First-principles data

| Crystal | System | Theory | Remark | Change in specific resistance relative to the clean grain boundary [fΩ m²] | Area-specific resistance [fΩ m²] | Mean probability of electron backscattering at the interface [%] | Specific Landauer conductance (per unit area) [×10¹⁵ S/m²] |
|---|---|---|---|---|---|---|---|
| Si at the Σ9 (114)[1-10] symmetric tilt boundary in body-centred cubic W | sitting substitutionally on W positions, solute excess counted as 1.17 solute atoms per nm² | PBEsol + spin-orbit coupling + Landauer transport | the same calculation in r2SCAN missed its lab check on pure metals' clean boundaries; may not be converged | -0.050 | 1.55 | 55.6 | 0.3588 |
| Zn at the Σ5 (001) twist grain boundary in fcc Rh | substituting for Rh, 2.77 solute atoms per nm² | r2SCAN + Landauer transport | this method missed its lab check on pure metals' clean boundaries; may not be converged | 0.095 | 0.494 | 54.0 | 1.094 |
| F at the (11-23)[1-100] symmetric tilt grain boundary in hcp Ru | substituting for Ru, 3.63 solute atoms per nm² | PBEsol + Landauer transport | the same calculation in r2SCAN missed its lab check on pure metals' clean boundaries; the solute changed the boundary's structure; may not be converged | 0.162 | 0.810 | 58.4 | 0.7208 |
| N at the Σ17 symmetric tilt GB in fcc Cu with boundary plane (410) and tilt axis [001] | at interstitial sites, 1.26 atoms nm⁻² of solute | LAK + Landauer transport | the same calculation in r2SCAN missed its lab check on pure metals' clean boundaries; may not be converged | 0.185 | 0.318 | 26.5 | 0.8331 |
| Mg at the Σ5 (001) twist grain boundary in fcc Ir | substituting for Ir, 2.71 solute atoms per nm² | PBEsol + Landauer transport | the same calculation in r2SCAN missed its lab check on pure metals' clean boundaries; may not be converged | 0.206 | 0.807 | 62.2 | 0.7711 |
| (011)-twinned MnP-type NiSi with Si replaced by Zn at the twin boundary | solute concentration per unit boundary area: 3.01 nm⁻² | PBEsol + Landauer transport | the same calculation in r2SCAN missed its lab check on pure metals' clean boundaries; the solute hardly binds there; the solute's site lies off the boundary plane; may not be converged | 0.92 | 2.70 | 60.6 | 0.2245 |
| solute P at the Σ11 (113) [1-10] symmetric tilt boundary of a bcc Mo bicrystal | sitting substitutionally on Mo positions, solute excess counted as 3.04 solute atoms per nm² | PBEsol + Landauer transport | the same calculation in r2SCAN missed its lab check on pure metals' clean boundaries; may not be converged | 0.233 | 1.05 | 56.9 | 0.5422 |
| CsCl-type NiAl Σ3 (111)[1-10] symmetric tilt boundary with Sn replacing Al | solute concentration per unit boundary area: 3.52 nm⁻² | PBEsol + Landauer transport | the same calculation in r2SCAN missed its lab check on pure metals' clean boundaries; may not be converged | 0.004 | 0.683 | 42.5 | 0.6229 |